At the r2SCAN + one-dimensional multiphonon theory with HSE06 coupling level, C-site F (FC) in 4H-silicon carbide (C_k site, net magnetic moment 1 μB when the charge is +2 and 0 μB when it is +1) (remark: one charge is never the lowest (negative U); such values missed their lab check badly, and real capture can be far faster) shows a direct multiphonon capture cross-section at 300 K (hole capture at charge +1) of 3.4e-18 cm².
According to r2SCAN + one-dimensional multiphonon theory with HSE06 coupling, a W interstitial (W_i) in alpha-gallium(III) nitride (M_tot = 0 μ_B at q = +4, M_tot = 1 μ_B at q = +3, metastable state at q = +3) (remark: the carrier changes its orbital on the way; from an extrapolated curve; other routes probably dominate; such values missed their lab check badly, and real capture can be far faster) has a direct multiphonon capture cross-section at 300 K (electron capture at charge +4) of 8.7e-15 cm².
According to r2SCAN + one-dimensional multiphonon theory with HSE06 coupling, a Ru interstitial (Ru_i) in m-hafnia (spin state with total moment 1 μB for defect charge +1 and 0 μB for defect charge 0) (remark: other routes probably dominate; such values missed their lab check badly, and real capture can be far faster) has a direct multiphonon capture cross-section at 300 K (electron capture at charge +1) of 6.5e-16 cm².
At the HSE06 + one-dimensional multiphonon theory level, Si-site Zr (ZrSi) in β-silicon nitride (spin state with total moment 1 μB for defect charge -1 and 0 μB for defect charge -2) (remark: such values missed their lab check badly, and real capture can be far faster) shows a direct multiphonon capture cross-section at 300 K (electron capture at charge -1) of 1.3e-17 cm², a direct multiphonon capture cross-section at 150 K (electron capture at charge -1) of 1.4e-18 cm², a direct multiphonon capture cross-section at 450 K (electron capture at charge -1) of 4e-17 cm², a direct multiphonon capture coefficient at 300 K (electron capture at charge -1) of 1.8e-10 cm³/s and an activation energy of the capture cross-section near 300 K (electron capture at charge -1) of 0.08 eV.
At the HISS + one-dimensional multiphonon theory with HSE06 coupling level, a substitutional Tl dopant (TlSi) in diamond cubic silicon (spin state with total moment 1 μB for defect charge 0 and 0 μB for defect charge -1) (remark: from an extrapolated curve; other routes probably dominate; near or past the s-wave limit, so it only shows fast capture; such values missed their lab check badly, and real capture can be far faster) shows a direct multiphonon capture cross-section at 300 K (hole capture at charge -1) of 2.6e-13 cm².